HSE06-D3(BJ) on r2SCAN+rVV10 geometries predicts that a bilayer of WSiGeN4 (N-Ge-N-W-N-Si-N from the bottom) on WSi2N4 in AbBcBbA BcCaCcB stacking (sites lettered from the bottom, anions in capitals, strained to a common lattice) (remark: not checked against measurements) has an electrostatic potential step Δφ across the slab (vacuum above minus below) of 695.1 mV.
HSE06-D3(BJ) on r2SCAN+rVV10 geometries predicts that a bilayer of GaSe-type GaInS2 (S-In-Ga-S from the bottom) on SnSe2 midway between AbC AccA and AbC BaaB stacking (sites lettered from the bottom, anions in capitals, strained to a common lattice) (remark: not checked against measurements) has an electrostatic potential step Δφ across the slab (vacuum above minus below) of 348.4 mV.
HSE06-D3(BJ) on r2SCAN+rVV10 geometries gives a HfSSe (S-Hf-Se from the bottom) on HfS2 bilayer in AbC BcA stacking (sites lettered from the bottom, anions in capitals, strained to a common lattice) (remark: not checked against measurements) an electrostatic potential step Δφ across the slab (vacuum above minus below) of -31.8 mV.
optB86b-vdW predicts that a bilayer of BiTeI (Te-Bi-I from the bottom) in AbC AcB stacking (sites lettered from the bottom, anions in capitals) (remark: not checked against measurements) has an electrostatic potential step Δφ across the slab (vacuum above minus below) of -763.7 mV, an interlayer shear phonon frequency with the layers treated as rigid of 11.2 cm-1 and a wavenumber of the rigid-layer breathing mode of 21.7 cm-1.
HSE06-D3(BJ) on r2SCAN+rVV10 geometries predicts that the AbC BaC structure of the antiparallel (AP) bilayer with MgBr2 above ZrSe2 (sites lettered from the bottom, anions in capitals, strained to a common lattice) (remark: not checked against measurements) has an electrostatic potential step Δφ across the slab (vacuum above minus below) of 60.6 mV.
rev-vdW-DF2 predicts that a bilayer of GaSe-type GaInS2 (S-Ga-In-S from the bottom) on HfSe2 in AbC CaaC stacking (sites lettered from the bottom, anions in capitals, strained to a common lattice) (remark: not checked against measurements) has an electrostatic potential step Δφ across the slab (vacuum above minus below) of -223.9 mV.
optB86b-vdW gives a ZrSSe (Se-Zr-S from the bottom) on SnS2 bilayer in AbC BcA stacking (sites lettered from the bottom, anions in capitals, strained to a common lattice) (remark: not checked against measurements) an electrostatic potential step Δφ across the slab (vacuum above minus below) of 111.7 mV, an interlayer shear phonon frequency with the layers treated as rigid of 15.1 cm-1 and a wavenumber of the rigid-layer breathing mode of 33.9 cm-1.
rev-vdW-DF2 predicts that a bilayer of SnSSe (S-Sn-Se from the bottom) on SnS2 in AbC BaC stacking (sites lettered from the bottom, anions in capitals, strained to a common lattice) (remark: not checked against measurements) has an electrostatic potential step Δφ across the slab (vacuum above minus below) of 301.2 mV, an interlayer shear phonon frequency with the layers treated as rigid of 20.4 cm-1 and a wavenumber of the rigid-layer breathing mode of 31.2 cm-1.
HSE06-D3(BJ) on r2SCAN+rVV10 geometries gives a ZrSSe/ZrSe2 van der Waals bilayer midway between AbC AbC and AbC BcA stacking, upper ZrSSe layer with S facing ZrSe2, Se facing vacuum and Zr in between (sites lettered from the bottom, anions in capitals, strained to a common lattice) (remark: not checked against measurements) an electrostatic potential step Δφ across the slab (vacuum above minus below) of -75.1 mV.
HSE06-D3(BJ) on r2SCAN+rVV10 geometries gives a bilayer of α-In2Se3-type Al2Te3 (fourfold side down) in AbBcA BaAcB stacking (sites lettered from the bottom, anions in capitals) (remark: not checked against measurements; rough, as the gap is nearly or fully closed) an electrostatic potential step Δφ across the slab (vacuum above minus below) of -2837.3 mV.